Simulation summary

According to LAK on r²SCAN geometries, an O atom (neighbours Zn at 2.00 Å (which has 4 O), In at 2.09 Å (4 O), In at 2.15 Å (4 O), In at 2.64 Å (6 O); 2.75 Å from the defect) at an O vacancy (charge +1; the missing O was bonded to 4 In; nearest metals In at 2.2 Å, In at 2.3 Å, In at 2.4 Å and In at 2.7 Å) in non-crystalline In–Ga–Zn oxide with [In]:[Ga]:[Zn] = 10:1:1 (remark: a learned potential made the glass; it may ionize in a larger cell; this form is never the stable one in HSE06) has a local s spin magnetization inside the PAW sphere of 0.007 electrons and an on-site p spin magnetisation within the PAW radius of 0.044 electrons. According to transition-state theory on optB88-vdW//r²SCAN+rVV10, the reaction O-H* + HfI4 → O-HfI3* + HI at a full inhibitor layer of bis(dimethylamino)dimethylsilane (bound by SiMe2(NMe2)2 + H* → SiC4H12N* + C2H7N; 1.7 per nm²), less one molecule per cell, on amorphous HfO2 with 6.7 OH per nm² (1.19 nm² cell, gas at 10 Pa) (remark: not checked against measurements; from a constrained structure, not a true saddle; one patch of a glass that a learned potential made; other bonds change too; the top may be a constrained point on the way into the layer; with estimated vibrations) has a log10 of the net rate per site in s⁻¹ at 150 °C, ignoring competing reactions of 4.0, a log10 of the net rate per site in s⁻¹ at 250 °C, ignoring competing reactions of 3.9 and a log10 of the net rate per site in s⁻¹ at 350 °C, ignoring competing reactions of 3.9. According to HSE06-D3(BJ)//r²SCAN+rVV10, the reaction C3H9Si* + H2O → C3H10OSi + H* at a full inhibitor layer of (dimethylamino)trimethylsilane (bound by SiMe3(NMe2) + H* → SiC3H9* + C2H7N; 2.8 per nm²) on Cu2O(100) model of the Cu native oxide, with 5.6 bridging OH sites per nm² (surface cell area 1.43 nm²) (remark: r2SCAN+rVV10 missed its lab check on layers' densities and losses) has an Ea from the adsorbed state of 1.29 eV, a transition-state energy referenced to the reactants at infinite separation of 1.22 eV, a reaction energy to the adsorbed products, relative to the separated reactants of -0.21 eV, an overall reaction energy, separated reactants to separated products of 0.70 eV and a ΔE_des (gaseous product) of 0.91 eV. At the rev-vdW-DF2 level, the reaction PbBr2(cr) = PbBr2(g) (chain structure, space group Pnma, 4 formula units per primitive cell) (remark: this method missed its lab check on differences between like compounds; this functional's sublimation energies depend on the pseudopotentials) shows a static energy of sublimation ΔE_sub, phonons and molecular vibrations excluded of 178.5 kJ/mol and a solid-to-gas enthalpy change at 298 K of 173.6 kJ/mol.